Computed values

The etch step (*Si)2(*SiCl)Si• + BCl3(g) → (*Si)2(*SiCl)SiCl + BCl2(g) (the dangling bond taking Cl from BCl3) on Si(100)-(2×1):Cl with one Cl on each dimer atom (1.18 nm² supercell) was studied in transition-state theory on HSE06-D3(BJ)//r2SCAN+rVV10 with a CCSD(T) cluster correction (remark: this method missed its lab check on barriers; semilocal DFT tends to lower or remove radicals' barriers; the products lie above the transition state), where its common logarithm of the reaction frequency per free site in s⁻¹ at 25 °C, gas supplied at 1 Torr equals -13.7, its common logarithm of the reaction frequency per free site in s⁻¹ at 250 °C, gas supplied at 1 Torr equals -6.8, its common logarithm of the reaction frequency per free site in s⁻¹ at 600 °C, gas supplied at 1 Torr equals -2.9, its log10 of the rate constant (s⁻¹) from the adsorbed state at 25 °C equals -7.9, its log10 of the rate constant (s⁻¹) from the adsorbed state at 250 °C equals 0.9 and its log10 of the rate constant (s⁻¹) from the adsorbed state at 600 °C equals 5.7.

The ligand transfer F* + SiHCl(CH3)2 → Cl* + SiHF(CH3)2, which hands Cl to a top Si atom (originally bonded to 3 O and 1 F) on amorphous SiO<sub>2</sub> (4.1 F nm⁻²) (1.45 nm² supercell) was studied in transition-state theory on r2SCAN+rVV10 (remark: this method missed its lab check on barriers; one patch of a glass that a learned potential made), where its common logarithm of the reaction frequency per free site in s⁻¹ at 150 °C, gas supplied at 1 Torr equals -16.5, its common logarithm of the reaction frequency per free site in s⁻¹ at 250 °C, gas supplied at 1 Torr equals -13.3, its common logarithm of the reaction frequency per free site in s⁻¹ at 350 °C, gas supplied at 1 Torr equals -11.1, its log10 of the rate constant (s⁻¹) from the adsorbed state at 150 °C equals -9.4, its log10 of the rate constant (s⁻¹) from the adsorbed state at 250 °C equals -5.3 and its log10 of the rate constant (s⁻¹) from the adsorbed state at 350 °C equals -2.6.

Within transition-state theory on RPBE//r2SCAN+rVV10, the etch step CHF3(g) → CF2 (near the surface, with no covalent bond to it) + F (on 1 Hf) + H (on 1 O) (CHF3 breaking its C-F bond) on uncovered amorphous HfO<sub>2</sub> surface (1.19 nm² supercell) (remark: not checked against measurements; one patch of a glass that a learned potential made) is found to have a common logarithm of the reaction frequency per free site in s⁻¹ at 250 °C, gas supplied at 1 Torr of -1.4, a common logarithm of the reaction frequency per free site in s⁻¹ at 600 °C, gas supplied at 1 Torr of 0.2, a log10 of the rate constant (s⁻¹) from the adsorbed state at 25 °C of 5.3 and a log10 of the rate constant (s⁻¹) from the adsorbed state at 250 °C of 8.5.

Within transition-state theory on HSE06-D3(BJ)//r2SCAN+rVV10 with a CCSD(T) cluster correction, the etch step (*Ge)3GeCl + HF(g) → (*Ge)3GeF + HCl(g) (HF replacing Cl) on Cl-Ge(111) surface with each top Ge atom singly terminated (cell area 1.25 nm²) (remark: r2SCAN+rVV10 missed its lab check on barriers) is found to have a decadic logarithm of the barrier-crossing frequency per vacant site in s⁻¹ from the gas at 1 Torr and 25 °C of -19.9, a decadic logarithm of the barrier-crossing frequency per vacant site in s⁻¹ from the gas at 1 Torr and 250 °C of -10.2, a decadic logarithm of the barrier-crossing frequency per vacant site in s⁻¹ from the gas at 1 Torr and 600 °C of -5.0 and a log10 of the rate constant in s⁻¹ for reaction from the adsorbed state at 25 °C of -12.8.

Within transition-state theory on HSE06-D3(BJ)//r2SCAN+rVV10, the reaction SiHCl3(g) → SiHCl2* + Cl* (dissociative adsorption) at neighbouring atoms of two dimers in one row (bare Ge and bare Ge) on otherwise H-covered Si(001)-2×1 (2.36 nm² cell) (remark: r2SCAN+rVV10 missed its lab check on barriers) is found to have a log10 of the number of barrier crossings per second per free site from the gas at 1 Torr, 400 °C of 2.9, a log10 of the number of barrier crossings per second per free site from the gas at 1 Torr, 600 °C of 2.6, a log10 of the number of barrier crossings per second per free site from the gas at 1 Torr, 800 °C of 2.4, a log10 of the number of barrier crossings per second per free site from the gas at 1 Torr, 1000 °C of 2.4, a log10 of the rate constant in s⁻¹ from the adsorbed state at 400 °C of 9.9 and a log10 of the rate constant in s⁻¹ from the adsorbed state at 600 °C of 10.3.

The reaction NH3(g) + H* → NH2* + H2(g) (exchange with a surface group; the two bonds swap partners) at a surface Si atom at a step's edge on H-terminated 4H-SiC(000-1) with bilayer steps (2.62 nm² supercell) was studied in transition-state theory on rev-vdW-DF2//r2SCAN+rVV10 (remark: not checked against measurements), where its log10 of the number of barrier crossings per second per free site from the gas at 1 Torr, 1100 °C equals -4.4, its log10 of the number of barrier crossings per second per free site from the gas at 1 Torr, 1350 °C equals -3.0 and its log10 of the number of barrier crossings per second per free site from the gas at 1 Torr, 1600 °C equals -2.0.